DFT results

4H-SiC, Mn_Si center, 4H stacking, cubic-like k site of Si, charge -1, 4 unpaired electrons, free-carrier–phonon scattering omitted, defect density 1×10²⁰ cm⁻³, at 300 K, within the RTA by PBEsol (partly with r²SCAN force constants) + T-matrix and Boltzmann transport (remark: the same calculation in r2SCAN missed its lab check on dopants that give free carriers; the defect's scattering is probably a little low; leaves out scattering by the defect's spin or reorientation; rough, as its electronic state depends on the k-points; rough, as an atom is too loosely held to be harmonic; sensitive to a small gap between the defect's levels) -> phonon frequency f_50 at 50% of the accumulated κ_ph 5.1 THz, phonon mean-free-path threshold below which 50% of heat conduction occurs 65 nm
alpha-Ga2O3 (R-3c, no. 167), Cu_i center, BTE-RTA, T = 300 K, q = +1, n_def = 1e20 cm⁻³, carrier-phonon scattering not included by HSE06 (partly with r²SCAN force constants) + T-matrix and Boltzmann transport (remark: the same calculation in r2SCAN missed its lab check on dopants that give free carriers; the defect's scattering is probably a little low; rough, as an atom is too loosely held to be harmonic) -> phonon frequency f_50 at 50% of the accumulated κ_ph 2.5 THz, phonon mean-free-path threshold below which 50% of heat conduction occurs 51 nm
beta-Si3N4, P_Si center, BTE-RTA, T = 300 K, n_def = 1 × 10^20 cm^-3, charge q = -3, P relaxed into a vacancy–P_i-like complex, phonon–electron scattering omitted by HSE06 (partly with r²SCAN force constants) + T-matrix and Boltzmann transport (remark: the same calculation in r2SCAN missed its lab check on dopants that give free carriers; the defect's scattering is probably a little low; may not be converged in the phonon mesh; this method makes the pure crystal's conductivity far too high) -> phonon frequency f_50 at 50% of the accumulated κ_ph 2.7 THz, phonon mean-free-path threshold below which 50% of heat conduction occurs 500 nm
wurtzite GaN (P63mc, no. 186), Pt_Ga center, defect charge -1, spin moment 2 μ_B, concentration 1·10²⁰ cm⁻³, RTA solution at T = 300 K, neglecting scattering by free electrons and holes by PBEsol (partly with r²SCAN force constants) + T-matrix and Boltzmann transport (remark: the same calculation in r2SCAN missed its lab check on dopants that give free carriers; the defect's scattering is probably a little low; leaves out scattering by the defect's spin or reorientation) -> phonon frequency f_50 at 50% of the accumulated κ_ph 4.4 THz, phonon mean-free-path threshold below which 50% of heat conduction occurs 90 nm
cubic BAs (F-43m), Y on B's site, charge +2, Y relaxed off the site, no free-carrier scattering, 1e20 defects/cm³, 300 K, relaxation-time approximation by HSE06 (partly with r²SCAN force constants) + T-matrix and Boltzmann transport (remark: the same calculation in r2SCAN missed its lab check on dopants that give free carriers; rough, as its electronic state depends on the k-points; the force constants are rough) -> phonon frequency f_50 at 50% of the accumulated κ_ph 1.8 THz, phonon mean-free-path threshold below which 50% of heat conduction occurs 240 nm
diamond cubic Si (Fd-3m, no. 227), K_Si center, uncharged, unpaired electrons: 1, K shifted off its ideal site, 1E20 defects per cm³, temperature 300 K, relaxation-time approx. by r²SCAN + T-matrix and Boltzmann transport (remark: this method missed its lab check; leaves out scattering by the defect's spin or reorientation; rough, as an atom is too loosely held to be harmonic) -> phonon frequency f_50 at 50% of the accumulated κ_ph 1.0 THz, phonon mean-free-path threshold below which 50% of heat conduction occurs 1800 nm
wurtzite ZnO, Ag_Zn center, BTE-RTA, T = 300 K, q = -1, n_def = 1e20 cm⁻³, carrier-phonon scattering not included by PBEsol (partly with r²SCAN force constants) + T-matrix and Boltzmann transport (remark: the same calculation in r2SCAN missed its lab check on dopants that give free carriers; the defect's scattering is probably a little low; rough, as an atom is too loosely held to be harmonic) -> phonon frequency f_50 at 50% of the accumulated κ_ph 2.5 THz, phonon mean-free-path threshold below which 50% of heat conduction occurs 46 nm
rhombohedral ZnInGaO4 (R3m, no. 160), Au_In center, single-mode relaxation time approximation, ordered lattice, neutral defects, n_def = 1e20 cm⁻³, T = 300 K by PBEsol (partly with r²SCAN force constants) + T-matrix and Boltzmann transport (remark: the same calculation in r2SCAN missed its lab check; the real, disordered material conducts heat much less well) -> phonon frequency f_50 at 50% of the accumulated κ_ph 1.5 THz, phonon mean-free-path threshold below which 50% of heat conduction occurs 210 nm
c-BN, Si_i center, BTE-RTA, T = 300 K, q = +2, n_def = 1e20 cm⁻³, carrier-phonon scattering not included by HSE06 (partly with r²SCAN force constants) + T-matrix and Boltzmann transport (remark: the same calculation in r2SCAN missed its lab check on dopants that give free carriers; the defect's scattering is probably a little low; from a small supercell, whose images affect the defect strongly) -> phonon frequency f_50 at 50% of the accumulated κ_ph 9.9 THz, phonon mean-free-path threshold below which 50% of heat conduction occurs 71 nm